Calculations on FeCo2Ni2 (R3m) with LDA yield a density of states within about 0.2 eV of the Fermi level of 1.347 states/eV per atom, a spin polarisation near the Fermi level of -40.50 % and a largest spin moment on one atom of 1.937 μB.

With PBEsol, we obtain for Ba2Au3In4Ga (P-4m2) ((100) plane strained biaxially by -1.5%, remaining dimensions unchanged) a density of states within about 0.2 eV of the Fermi level of 0.506 states/eV per atom and a mean in-plane stress, positive in tension of -2.334 GPa.

With LDA, we obtain for In4SnC2Te (P-6m2) a density of states within about 0.2 eV of the Fermi level of 0.355 states/eV per atom.

Calculations on GaIn4AsSb4 (R3m) (uniaxial strain ε = +0.5% along [0001]) with r2SCAN yield a density of states within about 0.2 eV of the Fermi level of 0.058 states/eV per atom, an energy relative to the unstrained cell of 0.191 meV/atom and a uniaxial stress, positive in tension of 0.393 GPa.

Calculations on Hf3VCo4 (P4/mmm) ((001) plane strained biaxially by +2%, remaining dimensions unchanged) with r2SCAN yield a density of states within about 0.2 eV of the Fermi level of 0.409 states/eV per atom, a spin polarisation near the Fermi level of 66.08 %, a largest spin moment on one atom of 1.480 μB, an energy relative to the unstrained cell of 13.15 meV/atom and a mean in-plane stress, positive in tension of 6.786 GPa.

Calculations on TiMo2 (Fd-3m) with LAK yield a density of states within about 0.2 eV of the Fermi level of 0.507 states/eV per atom.

With BEEF-vdW, we obtain for Ta5Rh (Cmmm) (uniaxial strain ε = +1% along [100]) a density of states within about 0.2 eV of the Fermi level of 0.767 states/eV per atom, an energy relative to the unstrained cell of 0.714 meV/atom and a uniaxial stress, positive in tension of 1.453 GPa.

With PBEsol+SOC, we obtain for Sc2Ir2Zn (Immm) (same cell size and shape as Sc2Co2Zn) a density of states within about 0.2 eV of the Fermi level of 0.611 states/eV per atom.

With PBEsol+U+SOC, we obtain for SrCaFeGeO6 (F-43m) a density of states within about 0.2 eV of the Fermi level of 0.479 states/eV per atom, a largest spin moment on one atom of 4.145 μB and a largest orbital moment on one atom, in size of 0.013 μB.

With HSE06, we obtain for NbPd2 (Immm) (+3% uniaxial strain along [100]) a density of states within about 0.2 eV of the Fermi level of 0.480 states/eV per atom, a mean Fermi velocity of 6.265 10⁵ m/s, an energy relative to the unstrained cell of 4.931 meV/atom and a uniaxial stress, positive in tension of 3.430 GPa.

Calculations on CsSn4Bi3 (P4/mmm) with TASK (remark: doubtful) yield a density of states within about 0.2 eV of the Fermi level of 0.384 states/eV per atom.

With PBEsol, we obtain for Co4Pd3Ni (Immm) a density of states within about 0.2 eV of the Fermi level of 1.066 states/eV per atom, a spin polarisation near the Fermi level of -72.89 % and a largest spin moment on one atom of 1.859 μB.

With WC, we obtain for Sc2CoAs (Amm2) ((010) plane strained biaxially by +2.4%, remaining dimensions unchanged) a density of states within about 0.2 eV of the Fermi level of 0.706 states/eV per atom and a mean Fermi velocity of 1.912 10⁵ m/s.

With r2SCAN, we obtain for NbCo3NiAg (R3m) (at a pressure of 2 GPa) a density of states within about 0.2 eV of the Fermi level of 0.796 states/eV per atom, a spin polarisation near the Fermi level of -32.14 % and a largest spin moment on one atom of 1.639 μB.

With rev-vdW-DF2, we obtain for Ge2BiSbTe6 (Cm) a density of states within about 0.2 eV of the Fermi level of 0.337 states/eV per atom.

With LDA, we obtain for Co5Ni (Cmmm) ([100] axis strained by +1.6%, remaining dimensions unchanged) a density of states within about 0.2 eV of the Fermi level of 1.198 states/eV per atom, a spin polarisation near the Fermi level of -72.81 % and a largest spin moment on one atom of 1.624 μB.

With LDA, we obtain for Mn8Sn (I4/mmm) (uniaxial strain ε = +2% along [001]) a density of states within about 0.2 eV of the Fermi level of 1.218 states/eV per atom.

Calculations on Sc2Co2Al (Immm) with PBEsol+SOC yield a density of states within about 0.2 eV of the Fermi level of 0.822 states/eV per atom.

With HSE03, we obtain for Mg5PdIn2 (I4/mmm) (+1% biaxial strain in the (001) plane) (remark: doubtful) a density of states within about 0.2 eV of the Fermi level of 0.389 states/eV per atom.

With r2SCAN, we obtain for Hf2Nb3N4 (P-3m1) a density of states within about 0.2 eV of the Fermi level of 0.316 states/eV per atom.

Calculations on Fe2Co5Ni (I4/mmm) (uniaxial strain ε = -3% along [001]) with BEEF-vdW yield a density of states within about 0.2 eV of the Fermi level of 0.960 states/eV per atom, a spin polarisation near the Fermi level of -69.04 %, a largest spin moment on one atom of 2.669 μB, a magnetocrystalline anisotropy (positive for an easy axis) of 0.005 meV/atom, a magnetocrystalline anisotropy per volume (positive for an easy axis) of 0.075 MJ/m³ and an orbital moment of the most magnetic element of 0.055 μB.

With MS2, we obtain for CaAg2 (P6/mmm) a density of states within about 0.2 eV of the Fermi level of 0.363 states/eV per atom and a mean Fermi velocity of 8.551 10⁵ m/s.

With PBEsol, we obtain for Rb2RuF6 (P-3m1) (same cell size and shape as Cs2RuF6) a density of states within about 0.2 eV of the Fermi level of 0.888 states/eV per atom, a spin polarisation near the Fermi level of -100 %, an elastic constant C11 of 22.28 GPa, an elastic constant C12 of 7.52 GPa, an elastic constant C13 of -1.83 GPa and an elastic constant C33 of 5.40 GPa.

With r2SCAN, we obtain for CoPtPdNi5 (P4/mmm) (uniaxial strain ε = -0.5% along [110]) a density of states within about 0.2 eV of the Fermi level of 0.976 states/eV per atom, a spin polarisation near the Fermi level of -68.45 % and a largest spin moment on one atom of 2.081 μB.

Calculations on Mo2ZrSe5Te (P3m1) with rMS-RPBEl yield a density of states within about 0.2 eV of the Fermi level of 0.353 states/eV per atom.

With TPSS, we obtain for Ti2VAu (P42/mmc) a density of states within about 0.2 eV of the Fermi level of 0.812 states/eV per atom.

Calculations on L12 PtNi3 (ε_biax = +1% in the (111) plane) with LDA yield a density of states within about 0.2 eV of the Fermi level of 1.668 states/eV per atom, a mean Fermi velocity of 2.514 10⁵ m/s, a spin polarisation near the Fermi level of -57.74 %, a largest spin moment on one atom of 0.647 μB, an energy relative to the unstrained cell of 3.061 meV/atom and a mean in-plane stress, positive in tension of 4.363 GPa.

With MS2, we obtain for L21 CrCo2Ge a density of states within about 0.2 eV of the Fermi level of 0.381 states/eV per atom, a mean Fermi velocity of 3.542 10⁵ m/s, a spin polarisation near the Fermi level of 99.95 % and a largest spin moment on one atom of 2.022 μB.

Calculations on PdCdIn4 (P4/mmm) with HSE06 yield a density of states within about 0.2 eV of the Fermi level of 0.293 states/eV per atom.

Calculations on Nb8Cu (I4/mmm) with r²SCAN+D3(BJ)-ATM yield a density of states within about 0.2 eV of the Fermi level of 0.985 states/eV per atom.

Calculations on Ir2B3 (P63/mmc) (same cell size and shape as Co2B3) with LDA yield a density of states within about 0.2 eV of the Fermi level of 0.244 states/eV per atom.

Calculations on Ti8Cr (I4/mmm) with PBEsol yield a density of states within about 0.2 eV of the Fermi level of 1.831 states/eV per atom.